Calculated properties

According to HSE06, B20 manganese monosilicide (space group P213, cubic) has a calculated VBM–CBM gap of 0.00 eV. Experimentally, it has a band gap of 0 eV (a metal, no gap).